Simulation summary

| formula | symmetry | functional | remark | calculated band gap [eV] | measured |
|---|---|---|---|---|---|
| Nb2Hf3La2N7 | No. 6 | r²SCAN | - | 0.00 | - |
| IrCaB | No. 131 | GGA-PBEsol | - | 0.00 | - |
| TaAlO4 | No. 60 | r²SCAN | - | 3.90 | - |
| IrGaNd2O6 | No. 14 | HSE06 | 4f levels left out | 3.24 | - |
| HgSrTe2 | No. 156 | HSE06 | - | 0.58 | - |
| RbBa2PCl2 | P63/mmc | HSE06 | - | 2.10 | - |
| Sn2Ba5O9 | No. 5 | HSE06 | - | 4.31 | - |
| HgAg2GeTeS3 | No. 8 | G0W0 with spin-orbit coupling | - | 0.83 | - |
| BaCr4S7 | P21/c | HSE06 | - | 1.56 | - |
| SnGa6Mg5Se9S6 | No. 157 | HSE06+D3 | - | 0.60 | - |
| AlSi7C7N | Pmn21 | HSE06 | - | 3.27 | - |
| Ag15Ba16Sb15PH | No. 38 | r2SCANh | - | 0.70 | - |
| Li2ZnF4 | Fd-3m | G0W0 with spin-orbit coupling | - | 10.05 | - |
| Hf2Zr2WC5 | P63/mmc | GGA-PBEsol | - | 0.00 | - |
| Fe3Al | P4/mmm | r²SCAN | - | 0.00 | Fe3Al (Fm-3m): band gap 0 eV (metallic, no gap) |
| RbMgBO3 | P213 | HSE06 | - | 6.21 | - |